According to r²SCAN+rVV10, a (001)-oriented BaZrN₂ surface (space group No. 129) has an ionization potential (IP) of 2.31 eV. According to r²SCAN+D4, a (0001)-oriented 2H-CdI₂ surface has an ionization potential (IP) of 6.63 eV. At the r²SCAN+rVV10 level, a (110)-oriented BeUO₄ surface (space group No. 63) shows an ionization potential (IP) of 7.57 eV. According to r²SCAN+rVV10, a (010)-oriented BC₂N surface (space group No. 38) has an ionization potential (IP) of 4.62 eV. According to r²SCAN+rVV10, a (001)-oriented I-Cu₂WS₄ surface (space group No. 121) has an ionization potential (IP) of 5.90 eV. According to r²SCAN+rVV10, a (011̄2)-oriented beta-SrCN₂ surface has an ionization potential (IP) of 4.44 eV. At the r²SCAN+rVV10 level, the (010) surface of KSiN2H (space group Pca21) shows an ionization potential (IP) of 1.43 eV. At the r²SCAN+rVV10 level, a (0001)-oriented SrCd₂I₆ surface (space group No. 162) shows an ionization potential (IP) of 6.85 eV. At the r²SCAN+rVV10 level, a (001)-oriented WOSe₂ surface (space group No. 125) shows an ionization potential (IP) of 6.10 eV. At the r²SCAN+rVV10 level, a (101)-oriented SrZrO₃ surface (space group No. 62) shows an ionization potential (IP) of 6.38 eV. At the r²SCAN+rVV10 level, a (110)-oriented NaNO₂ surface (space group No. 44) shows an ionization potential (IP) of 5.90 eV. At the r²SCAN+rVV10 level, a (100)-oriented AcSBr surface (space group No. 62) shows an ionization potential (IP) of 6.18 eV. According to r2SCAN meta-GGA, a (101̄4)-oriented SrMgS₂ surface (space group No. 166) has an ionization potential (IP) of 4.95 eV. At the r²SCAN+rVV10 level, a (100)-oriented CoSbSe surface (space group No. 14) (spin-restricted) shows an ionization potential (IP) of 4.85 eV. According to r²SCAN+rVV10, a (101̄1)-oriented CsCaAs surface (space group No. 194) has an ionization potential (IP) of 2.25 eV. According to r²SCAN+rVV10, a (110)-oriented YRhTe surface (space group No. 216) has an ionization potential (IP) of 3.36 eV. According to r2SCAN meta-GGA, the (101) surface of BaLa2PdO5 (space group P4/mbm) has an ionization potential (IP) of 3.84 eV. According to r²SCAN+rVV10, a (101̄4)-oriented CsTaB₆O₁₂ surface (space group No. 148) has an ionization potential (IP) of 7.08 eV. According to r²SCAN+rVV10, the (001) surface of MgW2S7 (space group C2) has an ionization potential (IP) of 6.88 eV. According to r²SCAN+rVV10, a (130)-oriented ThAl₄C₄ surface (space group No. 87) has an ionization potential (IP) of 4.29 eV. According to r²SCAN+rVV10, a (0001)-oriented LiMgI₃ surface (space group No. 162) has an ionization potential (IP) of 5.99 eV. According to r²SCAN+rVV10, a (010)-oriented NaOH surface (space group No. 36) has an ionization potential (IP) of 4.18 eV. According to r²SCAN+rVV10, a (112̄)-oriented KNa(N₃)₂ surface (space group No. 12) has an ionization potential (IP) of 5.24 eV. According to r²SCAN+rVV10, a (001)-oriented matlockite-type SrClF surface has an ionization potential (IP) of 8.07 eV. At the r2SCAN meta-GGA level, a (100)-oriented zinc-blende HgSe surface (space group No. 216) shows an ionization potential (IP) of 5.51 eV. In the lab, HgSe (F-43m) shows an ionisation energy of 5.8 eV (photoelectric threshold). According to r²SCAN+rVV10, the (011) surface of LiCN (space group Pnma) has an ionization potential (IP) of 7.39 eV. According to r2SCAN meta-GGA, the (10-14) surface of CaLa2TiO6 (space group R-3) has an ionization potential (IP) of 5.72 eV. According to r²SCAN+rVV10, a (0001)-oriented HgSnCl₆ surface (space group No. 149) has an ionization potential (IP) of 7.92 eV. At the r2SCAN meta-GGA level, the (110) surface of Ca3SiO (space group Pm-3m) shows an ionization potential (IP) of 1.78 eV. According to r2SCAN meta-GGA, a (110)-oriented ScOF surface (space group No. 70) has an ionization potential (IP) of 7.47 eV. At the r2SCAN meta-GGA level, a (011̄1)-oriented hexagonal Y₂O₂S surface (space group No. 164) shows an ionization potential (IP) of 5.40 eV. At the r²SCAN+rVV10 level, the (100) surface of CdSb2O6 (space group P42/mnm) shows an ionization potential (IP) of 8.28 eV.